First-principles data

Within G0W0@ωB97X-D3(BJ)//ωB97X-D3(BJ), gaseous SnMe3(CH2Ph) (name: (benzyl)trimethyltin) (remark: not checked against measurements) is found to have an ionization energy of occupied level 14, counted from the highest, degenerate levels grouped of 15.3 eV, an ionization energy of occupied level 15, counted from the highest, degenerate levels grouped of 16.8 eV, an ionization energy of occupied level 16, counted from the highest, degenerate levels grouped of 18.8 eV, an ionization energy of occupied level 17, counted from the highest, degenerate levels grouped of 19.5 eV, an ionization energy of occupied level 18, counted from the highest, degenerate levels grouped of 21.4 eV and an ionization energy of occupied level 19, counted from the highest, degenerate levels grouped of 21.8 eV.
Within B3LYP-D4/C-PCM, the first intermediate in the aqueous cleavage of the Si-O bond of Si(OH)3-OSi(OH)3 (a cluster model of SiO2) by water (6 further explicit waters, in pure water, associative path; at this point: adduct) is found to have a Si–O(leaving group) distance of 1.661 Å.
An In atom (bonded to 5 O; to 6 O without the defect; 2.30 Å from the defect) at an O vacancy (charge +2; the missing O was bonded to 1 In and 2 Ga; nearest metals Ga at 2.2 Å, In at 2.3 Å, Ga at 2.7 Å, Ga at 2.9 Å and Ga at 3.3 Å) in amorphous In-Ga mixed oxide with a molar In-to-Ga ratio of 1:5 was studied in LAK on r²SCAN geometries (remark: such values missed their lab check, which had only other elements; a learned potential made the glass), where its indium-115 quadrupolar coupling C_Q equals 204 MHz.
the SiH3CH3* → SiH2CH3* + H* step on NiSi(111) with Ni/Si termination and a dmap precoverage of 1.9 nm⁻² (1.54 nm² cell, dmap: 1-dimethylamino-2-propoxide) was studied in r²SCAN+rVV10//rev-vdW-DF2 (remark: the same calculation in rev-vdW-DF2 missed its lab check on clean surfaces' barriers; an adsorbed state may be short-lived; the layer has a lower arrangement that the search missed; the saddle has no imaginary mode on a rigid slab; the barrier may be too low, as DFT didn't follow the whole path; the top lies below the separated reactants or products), where its reaction barrier measured from the adsorbed reactant equals -0.14 eV.
Within r2SCAN, hexagonal MoP (space group #187) (WC-type phase, under pure shear stress on (0001) along [2-1-10]) is found to have a relative volume change at 1.4% shear strain of 0.0 %, a relative volume change at 3.5% shear strain of 0.1 %, a relative volume change at 7% shear strain of 0.4 %, a relative volume change at 10.5% shear strain of 1.0 %, a relative volume change at 14% shear strain of 1.7 % and a relative volume change at 17.5% shear strain of 2.5 %.
Mo on In's site in bixbyite In2O3 (space group Ia-3) (charge +2, spin 1/2, on the In site with 6 O at a mean 2.19 Å, about C2 symmetry, nucleus: In with 6 O at 2.10 to 2.44 Å, 3.44 Å from the atom with the most spin, mean of 2 alike) was studied in HSE06 (remark: the isotropic part lacks core polarization), where its A(¹¹⁵In) principal value (smallest in magnitude) equals 32.4 MHz, its A(¹¹⁵In) principal value (second largest in magnitude) equals 32.5 MHz and its ¹¹⁵In hyperfine A-tensor eigenvalue with the largest absolute value equals 34.2 MHz.
α-Ga2O3 (R-3c) with H on 1.04% of the O sites (6.5×10²⁰ cm⁻³) (periodic array of neutral dopants, at the undoped r2SCAN lattice, no spin-orbit coupling) was studied in LAK on r²SCAN geometries (remark: the same calculation in HSE06 missed its lab check), where its calculated Eg(doped) − Eg(undoped), taken between host-like band edges equals 0.083 eV.
A substitutional Zn impurity at the Si site in 3C-CSi (total magnetic moment 2 μB for q = 0 and 1 μB for q = -1) was studied in r2SCAN (remark: from an extrapolated curve; such values missed their lab check), where its Franck–Condon relaxation energy in charge state 0 after a vertical transition from charge state -1 equals 0.20 eV and its Huang–Rhys S of the final charge state 0 after a vertical transition at the geometry of charge state -1 equals 3.7.
Within transition-state theory on ωB97M-V//r²SCAN+rVV10, the reaction O-H* + Sn(NMe2)4 → O-Sn(NMe2)3* + HNMe2 (first ligand exchange) on hydroxylated anatase TiO2(001), with 4.7 terminal OH per nm² (1.28 nm² cell) (remark: r2SCAN+rVV10 missed its lab check on barriers; a barrierless path may exist; a higher saddle may lie on the way; the saddle covers only a later part of the step) is found to have a log10 of the rate constant in s⁻¹ from the start of the path at 100 °C of 11.7, a log10 of the rate constant in s⁻¹ from the start of the path at 200 °C of 12.0 and a log10 of the rate constant in s⁻¹ from the start of the path at 300 °C of 12.1.
Within r²SCAN with half a core hole, an O atom (of a hydroxyl; neighbours Zn at 2.00 Å (which has 4 O), Zn at 2.11 Å (4 O), Zn at 2.14 Å (4 O); H at 0.972 Å; 0.97 Å from the defect) at interstitial H (charge +1; as a hydroxyl; nearest metals Zn at 2.4 Å, Zn at 2.5 Å, Zn at 2.5 Å, Zn at 2.6 Å and Zn at 2.6 Å) in amorphous Ga-Zn mixed oxide with a molar Ga-to-Zn ratio of 1:5 (1 eV broadening, energies calibrated against the measured ZnO peak) (remark: such values missed their lab check; a learned potential made the glass) is found to have an E_onset (O K-edge, σ = 0.25 Mb) of 533.93 eV, an O K-edge XAS centroid (528–548 eV) of 540.00 eV, an energy position of peak 1 of 2 in the O K-edge X-ray absorption near-edge structure of 536.7 eV and an O K-edge photoabsorption peak location (no. 2 of 2) of 539.1 eV.
Within HSE06, an O monovacancy close to the am-SiO2/beta-Ga2O3(010) heterointerface (site 0.9 Å inside β-Ga2O3, measured from interface 1, coordinated by 3 Ga) (remark: one site in one model; a metastable level; this method missed its lab check) is found to have an Et − Ev (+1/0), a-SiO2 of 3.13 eV and a depth of the (+1/0) defect level below the conduction band edge of amorphous SiO2 of 4.34 eV.
Interstitial Ar in InAlP2 (space group P-4m2) was studied in HSE06 (remark: the carriers may be the host's own; a lower state may be missing; this method missed its lab check), where its E(+2/0) - E_VBM equals 0.55 eV and its E_CBM - E(+2/0) equals 1.72 eV.
A substitutional Bi impurity at the Al site in α-AlF3 was studied in HSE06, where its 300 K emission peak width (FWHM) for capture of a CBM electron by the +1 charge state equals 0.90 eV.
Within PW6B95-D3(BJ)//ωB97X-D3(BJ), the gas-phase allyl/hydride exchange between CpMo(CO)2(C3H5) and AlH(CH3)2, forming CpMo(CO)2H and Al(CH2CHCH2)(CH3)2 (remark: not checked against measurements) is found to have an enthalpy change of the reaction at 298 K of 128.2 kJ/mol.
Within r²SCAN+rVV10 on rescaled r²SCAN geometries, Ar migration by the interstitial mechanism in IrSi (space group Pnma) (on the way Ar takes a site of Si and pushes that atom out) (remark: not checked against measurements; the small cell strains the interstitial, raising its energy; the small cell strains the saddle, raising its energy; a lower path may have been missed) is found to have a diffusion barrier along [010] without ZPE correction of 2.31 eV and a migration energy Em along [010] including r2SCAN ZPE of 2.30 eV.
Within RPBE//r²SCAN+rVV10, the reaction Al* + 3 F* + CH4(g) → Al vacancy + AlF2(CH3)(g) + HF(g) at a top Al atom (originally bonded to 3 F and 3 O) on surface-fluorinated α-Al2O3(0001), 10.2 F nm⁻² (with surface reconstruction, 1.37 nm² surface cell) (remark: r2SCAN+rVV10 missed its lab check on which materials etch; the surface has many rebuilt forms, and lower ones may exist) is found to have an overall ΔE per removed atom of 4.41 eV.
An O atom (bonded to 2 Ga and 1 Zn; 3.93 Å from the defect) at an O vacancy (charge 0; the missing O was bonded to 1 Ga and 3 Zn; nearest metals Zn at 1.6 Å, Zn at 1.6 Å, Zn at 1.9 Å, Ga at 2.2 Å and Ga at 3.2 Å) in amorphous Ga-Zn mixed oxide with a molar Ga-to-Zn ratio of 1:1 was studied in HSE06 on r²SCAN geometries (remark: such values missed their lab check; a learned potential made the glass; the sign means little, as η is near 1), where its ¹⁷O C_Q equals -4.47 MHz.
W–O bond cleavage in WO2(OH)-OWO2OH (a cluster model of WO3) by F⁻ in aqueous solution (3 additional explicit water molecules, 1 M etchant, alternative to the lowest pathway found, incoming group binds to the metal first) was studied in r²SCAN-D4/SMD//B3LYP-D4 (remark: this method missed its lab check; the metal has fewer neighbors than in many solids, so may react far more easily than its film; the metal may hold too few waters; ωB97M-V's barriers on metals are below measured ones; forms with a further bridge, which can be much lower, were left out), where its overall free-energy barrier ΔG‡ (25 °C, largest climb from the reactants or any earlier minimum) equals 42.2 kJ/mol.
Within r2SCAN, a Zn atom (bonded to 5 O; 3.35 Å from the defect) at interstitial H (charge +1; as a hydroxyl; nearest metals Zn at 2.5 Å, Zn at 2.6 Å, Zn at 2.6 Å, Zn at 2.7 Å and Zn at 2.9 Å) in amorphous In-Zn mixed oxide with a molar In-to-Zn ratio of 1:2 (remark: not checked against measurements; a learned potential made the glass; without the cell's charged background, about 0.2 eV higher per unit of positive charge; with the core hole its sign may differ) is found to have a Zn 1s XPS binding energy shift (initial-state approximation) referenced to the mean of all Zn sites in the defect-free film of -0.21 eV and an initial-state Zn 1s core-level shift (CLS) from the same atom's binding energy in the pristine structure of -0.04 eV.
Within r2SCAN, Ni at an interstitial site paired with As on a lattice site in diamond cubic Si (space group #227) (total magnetic moment 0 μB for q = +1 and 1 μB for q = 0) (remark: the pair isn't bound at some charges; depends on the cell's size; such values missed their lab check) is found to have a Franck–Condon relaxation energy in charge state +1 after a vertical transition from charge state 0 of 0.01 eV, a Huang–Rhys S of the final charge state +1 after a vertical transition at the geometry of charge state 0 of 0.67, an effective phonon energy ħΩ in charge state +1, along the +1/0 configuration coordinate of 18 meV, a Franck–Condon relaxation energy in charge state 0 after a vertical transition from charge state +1 of 0.01 eV, a Huang–Rhys S of the final charge state 0 after a vertical transition at the geometry of charge state +1 of 0.65 and an effective phonon energy ħΩ in charge state 0, along the +1/0 configuration coordinate of 17 meV.
A Ga atom (bonded to 4 O at 1.82 to 1.90 Å) (the 3rd highest in coupling of 4 such) in amorphous Ga-Zn oxide (Ga:Zn = 2:1) (defect-free, quenched sample 7) was studied in r2SCAN (remark: such values missed their lab check; a learned potential made the glass), where its C_Q(⁷¹Ga) equals 13.0 MHz and its electric field gradient asymmetry parameter equals 0.54.
Within BEEF-vdW on rev-vdW-DF2 geometries, an ordered monolayer of the thiol C11H25NS (R-SH → RS* + ½ H2, R = 11-aminoundecyl) on clean Pt(111) (coverage 5 molecules nm⁻², 1 per surface cell) (remark: this kind of calculation missed its lab check; such changes were mostly too negative) is found to have a ΔΦ of -2.63 eV.
Within HSE06 on r²SCAN+rVV10 geometries, 2H-WSe2 (P63/mmc) with a substitutional Hf_W density of 6.7×10²⁰ cm⁻³ (4.17% of the W sublattice) (layered bulk, neutral dopants in a periodic supercell, undoped r2SCAN+rVV10 lattice parameters, without SOC) (remark: not checked against measurements; its carriers are neither clearly free nor bound) is found to have a CBM shift upon doping, with host-core alignment of 0.053 eV, a fraction of spectral weight preserved at the conduction band edge of 96 % and a Hf share of the CB edge of 0.4 %.
The reaction Al-O + NH3 → Al-NH2 + H-O of one molecule with one Al-O bond in a-Al3O3N (at one 1.77 Å bond picked as typical, with the attacked Al bonded to 3 O and 1 N, and the leaving O to 3 Al at angles of 112° and 114° to the bond, before the molecule comes) was studied in r²SCAN+rVV10 (remark: a learned potential made the glass), where its Bader atomic charge Q of the attacked aluminum centre equals 2.46 e and its atoms-in-molecules (AIM) net charge of the leaving oxygen equals -1.67 e.